Calculated properties

[LAK on r2SCAN geometries] amorphous Ga-Zn oxide (Ga:Zn = 1:1), O atom (bonded to 2 Ga and 1 Zn; 3.83 Å from the defect) at interstitial H (charge +1; as a hydroxyl; nearest metals Ga at 2.3 Å, Zn at 2.3 Å, Ga at 2.4 Å, Ga at 2.6 Å and Zn at 2.8 Å) (remark: such values missed their lab check; a learned potential made the glass): quadrupole coupling C_Q of ¹⁷O = 4.19 MHz
[ωB97M-V//ωB97X-D3(BJ)] gas-phase dissociation GeMe2Br2⁺ → GeMeBr2⁺ + CH3 (remark: not checked against measurements): dissociation energy at 0 K = 1.25 eV
[r2SCAN+rVV10] InMe3 adsorbed on Si0.5Ge0.5(100)-(2×1), with one H on each dimer atom, coverage 0.82 per nm², intact (remark: not checked against measurements; one random arrangement of the alloy; at best metastable, as a reacted form is lower in r2SCAN+rVV10): adsorption energy (negative if bound) = -0.54 eV
[HSE06] 4H-SiC in P63mc, interstitial N next to interstitial N, 4H polytype, charge -1, spin 1/2, about C1 symmetry, nucleus: C with 4 Si at 1.82 to 1.94 Å, 2.36 Å from the atom with the most spin (remark: this charge is never the stable one): isotropic ¹³C hyperfine coupling a = 48.4 MHz, axial ¹³C hyperfine coupling b (A∥ = a + 2b) = 6.19 MHz, net spin on the atom (in its Voronoi cell) = 0.060 electrons, net s spin on the atom (in its PAW sphere) = 0.008 electrons, net p spin on the atom (in its PAW sphere) = 0.033 electrons
[r2SCAN+rVV10] Cu2O(100) with a bridging OH density of 5.6 nm⁻², as a model of the native oxide on Cu, reaction O-H* + Ru(dmpd)2 → O-Ru(dmpd)* + Hdmpd (Ru(dmpd)2 = bis(2,4-dimethylpentadienyl)ruthenium), 1.43 nm² of surface per supercell (remark: this method missed its lab check on barriers; the saddle may be that of another motion): activation barrier (from the adsorbed state) = 1.11 eV, transition-state energy (relative to the separated reactants) = 0.09 eV
[B2GP-PLYP-D3(BJ)//ωB97X-D3(BJ)] gas-phase formation of the bare Te⁺ ion via e⁻ + Te(SH) → Te⁺ + SH + 2e⁻ (remark: not checked against measurements): thermochemical threshold energy at 0 K = 11.12 eV
[HISS] Si(001) surface covered with Si4O5N2, Si dangling bond (backed by three Si, a centre of the Pb family) near the interface, 0.9 Å into the Si from interface 1, total charge +1, reaction: Si-H + H on an anion → bare Si + H2 (remark: one path at one site in one model; the H2 is bound to the site; the same calculation in HSE06 missed its lab check): forward barrier = 1.21 eV, reverse barrier = 0.29 eV, reaction energy (final less initial state) = 0.92 eV
[HSE06 at r2SCAN's lattice] sinoite (Si2N2O), carbon–hydrogen defect pair (C_N–H_i), defect charge 0, C1 point symmetry: bond length H-C (at the defect) = 1.103 Å
[r²SCAN] c-Si, oxygen at an interstitial site, global-minimum configuration found for each charge state: relaxation volume (charge 0) = 12.4 Å³, slope of the formation energy with tensile biaxial strain in the (001) plane (charge 0) = -95 meV/%, slope of the formation energy with tensile strain under uniaxial stress along [110] (charge 0, minimum over orientations) = -99 meV/%, slope of the formation energy with tensile strain under uniaxial stress along [110] (charge 0, maximum over orientations) = 10 meV/%
[rev-vdW-DF2] hydroxylated α-Al2O3(0001), with 15.3 bridging OH per nm², band of the O-H stretch of hydrogen-bonded OH bonded to two Al (one mode per cell) at the reacting site before the step O-H* + SiMe3Cl → O-SiMe3* + HCl, 1.4 nm² cell (remark: not checked against measurements): infrared intensity (per cell, field normal to the surface) = 0.2 km/mol
[r²SCAN] wurtzite GaN co-doped with Zn (8.33% of cation sites) and Ti (8.33% of cation sites), film orientation (0001), -2% biaxial strain, single quasi-random Ga40Zn4Ti4N48 supercell, mono-domain (remark: not checked against measurements): elastic constant C11 = 365 GPa, elastic constant C12 = 162 GPa, elastic constant C13 = 112 GPa, elastic constant C33 = 396 GPa, elastic constant C44 = 83 GPa
[transition-state theory on optB88-vdW//r2SCAN+rVV10] a-SiO2 (4.1 OH/nm²), 1-hexyne adsorbed, cell footprint 1.45 nm², gas pressure set to 10 Pa (remark: not checked against measurements; one patch of a glass that a learned potential made; the slab has a lower form): log10 of the equilibrium fractional coverage by the intact molecule, ignoring reactions (250 °C) = -2.9
[r2SCAN molecular dynamics] fluorinated monoclinic HfO2(-111), with 18.3 F per nm², one impact of a neutral 50 eV Ar atom, incident along the normal, on a line that passes 1.14 Å from F 1.0 Å above the top and 1.30 Å from Hf 0.5 Å below the top, slab at 0 K, depths below the host's highest atom, negative above it (remark: one trajectory, not a mean): kinetic energy of the projectile (at 27.4 fs) = 19.49 eV, kinetic energy of the projectile (at 28.3 fs) = 18.19 eV, kinetic energy of the projectile (at 45.5 fs) = 4.03 eV, kinetic energy of the projectile (at 114.2 fs) = 0.72 eV, kinetic energy of the projectile (at 239.1 fs) = 0.13 eV, kinetic energy of the projectile (at 323.1 fs) = 0.14 eV
[RPBE//rev-vdW-DF2] *CH3N(CH2)CH2O → *CH3N(CH2)CH2 + *O over Cu(111) (remark: no saddle was found on the path; the top lies below the separated reactants or products): energy of the proposed path's top above the adsorbed reactant = 0.48 eV
[PBE0-D3(BJ)] gaseous In(NH2): dipole moment = 0.14 D, HOMO energy = -6.47 eV, calculated HOMO-LUMO gap = 5.05 eV, zero-point energy = 59.6 kJ/mol, standard entropy at 298 K = 262 J/(mol K), harmonic wavenumber of the strongest infrared band = 247 cm-1
[r²SCAN] reduced-density amorphous InGaZnO4 (ρ = 5.24 g cm⁻³), O atom (bonded to 1 In, 1 Ga and 1 Zn; 2.98 Å from the defect) at an O vacancy holding one H (charge -1; as H on metal; the missing O was bonded to 2 In, 1 Ga and 1 Zn; nearest metals Zn at 1.8 Å, Ga at 1.9 Å, In at 2.0 Å, In at 2.6 Å and In at 3.8 Å) (remark: such values missed their lab check; a learned potential made the glass; it may ionize in a larger cell; metals trap two of the electrons, and in HSE06 such forms are almost never as stable as charge +1): quadrupole coupling C_Q of ¹⁷O = 4.78 MHz, field-gradient asymmetry η = 0.75
[B2GP-PLYP-D3(BJ)//ωB97X-D3(BJ)] gas-phase ion-pair formation e⁻ + BHMe → BH⁻ + CH3⁺ + e⁻ (remark: not checked against measurements): thermochemical threshold energy at 0 K = 13.27 eV
[transition-state theory on r2SCAN+rVV10] Nb(110) with a terrace Br coverage of 3.3 nm⁻², etch step *NbBr2 + *Br → NbBr3(g) (the Nb is an adatom, and takes Br from the terrace), periodic surface cell, 1.23 nm² in area (remark: not checked against measurements; the products lie above the transition state): log10 of the rate constant of crossing the barrier in s⁻¹ (25 °C) = 4.2, log10 of the rate constant of crossing the barrier in s⁻¹ (250 °C) = 8.0, log10 of the rate constant of crossing the barrier in s⁻¹ (600 °C) = 10.0
[LAK on r2SCAN geometries] amorphous 2:1:1 indium-gallium-zinc oxide, In atom (neighbours O at 2.09, 2.10, 2.16, 2.19 and 2.23 Å; nearest metal In at 3.12 Å; 4.32 Å from the defect) at an O vacancy (charge +1; the missing O was bonded to 3 In; nearest metals In at 1.8 Å, In at 2.1 Å, In at 2.3 Å, In at 3.1 Å and Ga at 3.3 Å) (remark: not checked against measurements; a learned potential made the glass; it may ionize in a larger cell; the isotropic part lacks core polarization; this form is never the stable one in HSE06): isotropic ¹¹⁵In hyperfine coupling = 169 MHz, principal ¹¹⁵In hyperfine value (smallest in size) = 167 MHz, principal ¹¹⁵In hyperfine value (middle in size) = 167 MHz, principal ¹¹⁵In hyperfine value (largest in size) = 174 MHz
[PBE0-D3(BJ)//ωB97X-D3(BJ)] gas-phase reaction Si(CH3)2(N(CH3)2)2 + Si(OH)(CH3)(OSiH3)2 → Si(CH3)(OSiH3)2(OSi(CH3)2(N(CH3)2)) + HN(CH3)2, second reactant: a molecular model of a silanol beside a methyl; surface modeled: a low-k organosilicate (remark: not checked against measurements; part of the path wasn't followed, so the barrier may be higher): activation enthalpy at 298 K (from separated reactants, singlet path) = 25.9 kJ/mol
[PBEsol on HSE06 geometries] zincite (ZnO), antimony-on-zinc substitution, charge +2, spin 1/2, about C3v symmetry, nucleus: Zn with 4 O at 1.93 to 2.09 Å, 3.35 Å from the atom with the most spin, mean of 3 alike (remark: this charge is never the stable one): quadrupole coupling eQVzz/h of ⁶⁷Zn = 22.4 MHz, net spin on the atom (in its Voronoi cell) = 0.004 electrons
[optB88-vdW//rev-vdW-DF2] surface reaction Hf(HCl)NCl2_ads → HfNCl2_ads + HCl_ads at the Hf/N-terminated (100) surface of HfN (remark: the same calculation in rev-vdW-DF2 missed its lab check; freeing the products takes more than this barrier; a reactant or product has no intact minimum): activation barrier from the adsorbed reactant = 0.05 eV
[LAK on r2SCAN geometries] amorphous 4:2:3 indium-gallium-zinc oxide, O atom (bonded to 2 Ga and 1 Zn; 3.70 Å from the defect) at interstitial H (charge -1; as a hydroxyl; nearest metals Zn at 2.3 Å, Ga at 2.5 Å, Zn at 2.6 Å, In at 2.8 Å and Zn at 2.9 Å) (remark: such values missed their lab check; a learned potential made the glass; it may ionize in a larger cell; metals trap two of the electrons, and in HSE06 such forms are almost never as stable as charge +1; includes a lasting rearrangement of the glass): quadrupole coupling C_Q of ¹⁷O = 4.70 MHz
[RPBE on r2SCAN geometries] W in Pm-3n, vacancy-mediated cobalt diffusion, substituting for W, as a complex with a vacant W site: magnetic moment of Co (at the transition state) = 0.77 μB